DFT results

* hydroxylated (101) surface of α-cristobalite SiO2, 4.9 OH nm⁻², all single silanols, reaction O-WCl4* + H2S → O-WCl3(SH)* + HCl (co-reactant's ligand exchange; following O-H* + WCl5 → O-WCl4* + HCl; the grafted W is bonded to one O and one OH of the surface), lateral cell area of 1.63 nm²: transition-state theory on HSE06-D3(BJ)//r2SCAN+rVV10 with a ωB97M-V cluster correction (remark: r2SCAN+rVV10 missed its lab check on barriers; the products lie above the transition state; the saddle may be that of another motion) log10 of the surface reaction rate constant in s⁻¹, starting from the adsorbed state, at 300 °C 6.6, log10 of the surface reaction rate constant in s⁻¹, starting from the adsorbed state, at 400 °C 7.6
* amorphous Al2O3 with 7.2 OH per nm², reaction O-H* + AlMe3 → O-AlMe2* + CH4 (first ligand exchange), 1.11 nm² cell: transition-state theory on ωB97M-V//r2SCAN+rVV10 (remark: r2SCAN+rVV10 missed its lab check on barriers; one patch of a glass that a learned potential made) log10 of the surface reaction rate constant in s⁻¹, starting from the adsorbed state, at 100 °C 7.3, log10 of the surface reaction rate constant in s⁻¹, starting from the adsorbed state, at 200 °C 8.5, log10 of the surface reaction rate constant in s⁻¹, starting from the adsorbed state, at 300 °C 9.2, log10 of the surface reaction rate constant in s⁻¹, starting from the adsorbed state, at 400 °C 9.7
* (10-10)-oriented β-Si3N4 covered by NH2 and NH species at respective areal densities of 4.5 and 4.5 per nm², etch step (*N)3Si(OH) + H2O(g) + H2O(g) → (*N)2Si(OH)2 + *NH + H2O(g) (H2O breaking the Si-N back bond, with a second H2O as the proton's relay), 1.32 nm² slab model: transition-state theory on RPBE//r2SCAN+rVV10 (remark: r2SCAN+rVV10 missed its lab check on barriers) log10 k (k in s⁻¹, reaction from the adsorbed state, 25 °C) -36.9, log10 k (k in s⁻¹, reaction from the adsorbed state, 250 °C) -16.2, log10 k (k in s⁻¹, reaction from the adsorbed state, 600 °C) -5.2
* (2×1) reconstruction of clean Si(001), reaction SiH3Cl(g) → SiH2Cl* + H* (dissociative adsorption) at facing atoms of two dimer rows (bare Si and bare Si), lateral cell size 2.36 nm²: transition-state theory on rev-vdW-DF2//r2SCAN+rVV10 (remark: r2SCAN+rVV10 missed its lab check on barriers) base-10 logarithm of the forward reaction rate constant (s⁻¹) from the adsorbed complex at 400 °C 10.4, base-10 logarithm of the forward reaction rate constant (s⁻¹) from the adsorbed complex at 600 °C 10.6
* otherwise unpassivated Ge(001)-(2×1), reaction CH3* → CH2* + H* (decomposition of an adsorbed fragment; the group's H moves to a surface Ge atom that is bonded to its site, and its C atom bonds to a surface Ge atom that is bonded to its site) at neighbouring atoms of two dimers in one row (Ge-CH3 and Ge-H), lateral cell area of 2.56 nm²: transition-state theory on HSE06-D3(BJ)//r2SCAN+rVV10 (remark: r2SCAN+rVV10 missed its lab check on barriers) common logarithm of the reaction rate constant over the barrier (s⁻¹) at T = 300 °C -3.9, common logarithm of the reaction rate constant over the barrier (s⁻¹) at T = 400 °C -1.5, common logarithm of the reaction rate constant over the barrier (s⁻¹) at T = 500 °C 0.3
* hydroxylated monoclinic HfO2(-111), with 2.3 terminal OH and 2.3 bridging OH per nm², reaction O-H* + MoCl5 → O-MoCl4* + HCl (first ligand exchange), 1.31 nm² cell: transition-state theory on HSE06-D3(BJ)//r2SCAN+rVV10 (remark: r2SCAN+rVV10 missed its lab check on barriers; a higher saddle may lie on the way; a lower path may exist; other bonds change too) log10 of the surface reaction rate constant in s⁻¹, starting from the adsorbed state, at 100 °C -2.7, log10 of the surface reaction rate constant in s⁻¹, starting from the adsorbed state, at 200 °C 0.7, log10 of the surface reaction rate constant in s⁻¹, starting from the adsorbed state, at 300 °C 3.0, log10 of the surface reaction rate constant in s⁻¹, starting from the adsorbed state, at 400 °C 4.6
* bare wurtzite ZnO(10-10), reaction AlMe2* → AlMe* + Me* (further dissociation; following AlMe3 → AlMe2* + Me*; the grafted Al is bonded to two O and one Zn of the surface), 1.34 nm² cell: transition-state theory on RPBE//r2SCAN+rVV10 (remark: not checked against measurements) common logarithm of the reaction rate constant over the barrier (s⁻¹) at T = 100 °C 11.4, common logarithm of the reaction rate constant over the barrier (s⁻¹) at T = 200 °C 12.0
* otherwise Cl-covered Ge(001)-2×1, reaction CH3* + H* → CH4(g) (recombinative desorption) at the two atoms of one dimer (Ge-CH3 and Sn-H), 2.56 nm² cell: transition-state theory on rev-vdW-DF2//r2SCAN+rVV10 (remark: r2SCAN+rVV10 missed its lab check on barriers; the surface rearranged as it relaxed) common logarithm of the reaction rate constant over the barrier (s⁻¹) at T = 300 °C -1.0, common logarithm of the reaction rate constant over the barrier (s⁻¹) at T = 400 °C 1.2, common logarithm of the reaction rate constant over the barrier (s⁻¹) at T = 500 °C 2.7